Computed values

When Pb3Sn in #115 is calculated with PET-MAD-S 1.6 (machine-learned potential) (remark: without LO-TO splitting), the ω_max(Γ) is 148 cm-1. We ran DFT-PBEsol on TiSiC2 in #156 and found that its E_f is -0.16 eV/atom. When L12 Ni3Pt (with the lattice vectors of MnNi3) is calculated with DFT-PBE, the avg. NN distance rNN is 2.522 angstrom and the mean bond length between the Pt site and its 12 nearest neighbours is 2.522 angstrom. We ran B3LYP on Pb2PNbO6 in #25 (with the lattice vectors of Pb2AsNbO6) and found that its calculated direct band gap is 2.366 eV.